Formula & Space group & System & Method & Result \\
\hline
InPd2Sc4Zn & R-3m, #166 & - & r2SCAN & EFG Vzz (Pd) -0.09 ×10²¹ V/m²; EFG asymmetry parameter η at the Pd site 0.00; absolute value of the nuclear quadrupole coupling constant of palladium 1.39 MHz; highest ν_NQR(Pd) 0.417 MHz; EFG Vzz (Zn) 0.90 ×10²¹ V/m²; EFG asymmetry parameter η at the Zn site 0.00 \\
ordered K1.5Li0.5PuS3 & C2/m, #12 & - & r2SCAN+rVV10 shifted to the HSE06 gap & n(589 nm) nearly ⊥ ab 2.28; refractive index for 589 nm light polarised parallel to the b-axis 2.84; n (λ = 589 nm, E at 3° to a) 3.14 \\
LaCuGe3 & Cmmm & - & r2SCAN & avg. Bader charge (La) 1.47 e; avg. Bader charge (Cu) -0.23 e; avg. Bader charge (Ge) -0.41 e \\
HgI6K2Pa & R3, #146 & - & r2SCAN+rVV10 shifted to the HSE06 gap & ordinary refractive index at 589 nm 1.84; c-axis refractive index at 589 nm 1.86 \\
Rb2AgInAs2 & Ibam & - & r2SCAN+rVV10 shifted to the HSE06 gap & long-wavelength refractive index 3.03; electronic part of the relative permittivity (εel) 9.17; 589 nm refractive index 3.60; optical birefringence (λ → ∞) 0.340; Δn at 589 nm 0.674; lowest photon energy with direct absorption coefficient α_dir ≥ 1 μm⁻¹ 0.95 eV \\
AgCIrLa2 & P4/mmm, #123 & - & r2SCAN & N(EF) with SOC 0.36 per eV per atom \\
C16H6CoN10 & P21/c & - & r2SCAN+rVV10 & in-plane electron effective mass 19 m0; electron DOS effective mass 9.7 m0; Nc at 300 K 7.5e+20 per cm³; ΔE to next CB (same spin) 1.33 eV; hole effective mass 2.4 m0; in-plane hole effective mass 1.6 m0 \\
C10H8Cl2I2N2Pt & C2/c & - & r2SCAN+rVV10 shifted to the HSE06 gap & long-wavelength refractive index 1.96; electronic part of the relative permittivity (εel) 3.84; 589 nm refractive index 2.03; optical birefringence (λ → ∞) 0.339; Δn at 589 nm 0.385; Abbe number Vd 20 \\
C20H18Br4Cl2I2N2O2 & P-1, #2 & - & r2SCAN+rVV10 & nearest-neighbour bond length d(H–I) 2.87 Å \\
CrF6LiSn & P312, #149 & 119Sn Mössbauer spectrum & r2SCAN & Sn Mössbauer isomer shift with respect to CaSnO3 or SnO2 4.63 mm/s; Sn quadrupole splitting 0.27 mm/s; EFG Vzz (Sn) -3.22 ×10²¹ V/m²; EFG asymmetry parameter η at the Sn site 0.00 \\
Au4BiPd3 & Immm, #71 & - & r2SCAN & reflectance (λ = 450 nm) 52 %; reflectance (λ = 550 nm) 55 %; reflectance (λ = 633 nm) 60 %; reflectance (λ = 650 nm) 61 % \\
Cu2Ni4Sc & I4/mmm, #139 & - & r2SCAN & avg. Bader charge (Sc) 1.61 e; avg. Bader charge (Ni) -0.35 e; avg. Bader charge (Cu) -0.10 e \\